Calculated properties

We ran HSE06 hybrid DFT on the IrCs3F6 (010) surface [C2/m] (12.8 Å thick film) and found that its computed E_g^dir is 3.444 eV.